Crystal & Space group & System & Functional & Remark & Result & experiment \\
\hline
tetragonal ordered Ge$_{0.25}$Si$_{0.75}$ & P$\bar{4}$m2 & +2.4% [100] uniaxial strain & PBEsol on HSE06 bands with spin–orbit coupling & doubtful & electron mobility averaged over all directions at 300 K 633.5 cm² V⁻¹ s⁻¹; μ$_n$ (∥ stress, 300 K) 1258 cm² V⁻¹ s⁻¹; average electron mobility perpendicular to the stress at 300 K 321.2 cm² V⁻¹ s⁻¹; isotropically averaged hole mobility (T = 300 K) 2528 cm² V⁻¹ s⁻¹; hole mobility parallel to the applied stress at 300 K 1607 cm² V⁻¹ s⁻¹; average hole mobility perpendicular to the stress at 300 K 2989 cm² V⁻¹ s⁻¹ & - \\
WZ indium phosphide & - & - & PBEsol on HSE06 bands with spin–orbit coupling & - & electron mobility averaged over all directions at 300 K 3437 cm² V⁻¹ s⁻¹; basal-plane electron mobility at 300 K 3216 cm² V⁻¹ s⁻¹; electron mobility μ$_e$ in the c direction at 300 K 3879 cm² V⁻¹ s⁻¹; directionally averaged electron mobility in the plane of the applied strain at T = 300 K 3547 cm² V⁻¹ s⁻¹; electron mobility μ$_⊥$ (perpendicular to the strained plane, T = 300 K) 3216 cm² V⁻¹ s⁻¹; isotropically averaged hole mobility (T = 300 K) 135.6 cm² V⁻¹ s⁻¹ & InP (cubic, -43m, F-43m): electron mobility 4600 cm²/(V s) (300 K, undoped); InP (phase not stated): hole mobility 150 cm²/(V s) (300 K, pure material); InP (sphalerite, F-43m): electron mobility 4600 cm²/(V s) (298 K) \\
tetragonal Al1 B3 N4 & P$\bar{4}$m2 & +1.2% biaxial strain parallel to (001) & PBEsol on HSE06 bands with spin–orbit coupling & - & electron mobility averaged over all directions at 300 K 538.5 cm² V⁻¹ s⁻¹; directionally averaged electron mobility in the plane of the applied strain at T = 300 K 610.1 cm² V⁻¹ s⁻¹; electron mobility μ$_⊥$ (perpendicular to the strained plane, T = 300 K) 395.2 cm² V⁻¹ s⁻¹ & - \\
rhombohedral Bi1 Na1 Se2 & R3m & - & PBEsol on HSE06 bands with spin–orbit coupling & - & electron mobility averaged over all directions at 300 K 120.4 cm² V⁻¹ s⁻¹; basal-plane electron mobility at 300 K 159.2 cm² V⁻¹ s⁻¹; electron mobility μ$_e$ in the c direction at 300 K 42.86 cm² V⁻¹ s⁻¹; isotropically averaged hole mobility (T = 300 K) 16.39 cm² V⁻¹ s⁻¹; 300 K ab-plane hole mobility μ$_h$ 16.75 cm² V⁻¹ s⁻¹; hole mobility parallel to c at T = 300 K 15.68 cm² V⁻¹ s⁻¹ & - \\
tetragonal ordered CaSe$_{0.5}$Te$_{0.5}$ & P4/mmm & - & PBEsol on HSE06 bands with spin–orbit coupling & - & electron mobility averaged over all directions at 300 K 63.05 cm² V⁻¹ s⁻¹; basal-plane electron mobility at 300 K 74.30 cm² V⁻¹ s⁻¹; electron mobility μ$_e$ in the c direction at 300 K 40.56 cm² V⁻¹ s⁻¹; isotropically averaged hole mobility (T = 300 K) 50.57 cm² V⁻¹ s⁻¹; 300 K ab-plane hole mobility μ$_h$ 57.69 cm² V⁻¹ s⁻¹; hole mobility parallel to c at T = 300 K 36.33 cm² V⁻¹ s⁻¹ & - \\
RbRhTe2 & R3m & - & PBEsol on HSE06 bands with spin–orbit coupling & - & electron mobility averaged over all directions at 300 K 511.6 cm² V⁻¹ s⁻¹; basal-plane electron mobility at 300 K 661.1 cm² V⁻¹ s⁻¹; electron mobility μ$_e$ in the c direction at 300 K 212.7 cm² V⁻¹ s⁻¹; isotropically averaged hole mobility (T = 300 K) 53.80 cm² V⁻¹ s⁻¹; 300 K ab-plane hole mobility μ$_h$ 80.35 cm² V⁻¹ s⁻¹; hole mobility parallel to c at T = 300 K 0.693 cm² V⁻¹ s⁻¹ & - \\
ScAlN2 & P3m1 & -1% biaxial strain in the (11-20) plane & PBEsol on HSE06 bands with spin–orbit coupling & - & electron mobility averaged over all directions at 300 K 50.79 cm² V⁻¹ s⁻¹; directionally averaged electron mobility in the plane of the applied strain at T = 300 K 39.25 cm² V⁻¹ s⁻¹; electron mobility μ$_⊥$ (perpendicular to the strained plane, T = 300 K) 73.86 cm² V⁻¹ s⁻¹ & - \\
monoclinic Al2 In1 N4 Sc1 & C2/m & -1% biaxial strain parallel to (001) & PBEsol on HSE06 bands with spin–orbit coupling & - & electron mobility averaged over all directions at 300 K 190.2 cm² V⁻¹ s⁻¹; directionally averaged electron mobility in the plane of the applied strain at T = 300 K 247.5 cm² V⁻¹ s⁻¹; electron mobility μ$_⊥$ (perpendicular to the strained plane, T = 300 K) 75.63 cm² V⁻¹ s⁻¹; isotropically averaged hole mobility (T = 300 K) 45.64 cm² V⁻¹ s⁻¹; mean μ$_p$ within the strained plane at T = 300 K 60.58 cm² V⁻¹ s⁻¹; hole mobility μ$_h$ normal to the plane of strain at 300 K 15.76 cm² V⁻¹ s⁻¹ & - \\
Li2ZnSi & F-43m & - & PBEsol on HSE06 bands with spin–orbit coupling & - & electron mobility averaged over all directions at 300 K 259.2 cm² V⁻¹ s⁻¹; isotropically averaged hole mobility (T = 300 K) 845.4 cm² V⁻¹ s⁻¹ & - \\
tetragonal ordered AlAs$_{0.5}$Sb$_{0.5}$ & P$\bar{4}$m2 & -0.5% [110] uniaxial strain & PBEsol on HSE06 bands with spin–orbit coupling & - & electron mobility averaged over all directions at 300 K 1653 cm² V⁻¹ s⁻¹; μ$_n$ (∥ stress, 300 K) 1665 cm² V⁻¹ s⁻¹; average electron mobility perpendicular to the stress at 300 K 1647 cm² V⁻¹ s⁻¹; isotropically averaged hole mobility (T = 300 K) 606.9 cm² V⁻¹ s⁻¹; hole mobility parallel to the applied stress at 300 K 728.6 cm² V⁻¹ s⁻¹; average hole mobility perpendicular to the stress at 300 K 546.0 cm² V⁻¹ s⁻¹ & - \\
tetragonal ordered Ga$_{0.75}$Al$_{0.25}$N & I$\bar{4}$2m & -3% [001] uniaxial strain & PBEsol on HSE06 bands with spin–orbit coupling & - & electron mobility averaged over all directions at 300 K 1187 cm² V⁻¹ s⁻¹; μ$_n$ (∥ stress, 300 K) 1132 cm² V⁻¹ s⁻¹; average electron mobility perpendicular to the stress at 300 K 1214 cm² V⁻¹ s⁻¹ & Ga0.75Al0.25N (alloy, amorphous): electron mobility 63.1 cm²/(V s) (film, 4.6e+10 carriers per cm³, Hall mobility, undoped, pulsed laser deposited) \\
NaAgC2 & P4/mmm & - & PBEsol on HSE06 bands with spin–orbit coupling & - & electron mobility averaged over all directions at 300 K 80.80 cm² V⁻¹ s⁻¹; basal-plane electron mobility at 300 K 72.65 cm² V⁻¹ s⁻¹; electron mobility μ$_e$ in the c direction at 300 K 97.10 cm² V⁻¹ s⁻¹; isotropically averaged hole mobility (T = 300 K) 23.61 cm² V⁻¹ s⁻¹; 300 K ab-plane hole mobility μ$_h$ 25.69 cm² V⁻¹ s⁻¹; hole mobility parallel to c at T = 300 K 19.45 cm² V⁻¹ s⁻¹ & - \\